Simulation summary

Crystal; Space group; Theory; Remark; ΔH_mix relative to Fe2MnGeN (I4/mcm) and V2MnGeN (I4/mcm) [meV/atom]
FeGeMnNV; Fmmm; r2SCAN; doubtful: it includes the strain energy of another functional's geometry; -42.09
FeGe2Mn2N2V3; Fmm2; SevenNet-0 (machine-learned potential); doubtful; 1.152
Fe3Ge2Mn2N2V; Fmm2; SevenNet-0 (machine-learned potential); doubtful; -9.193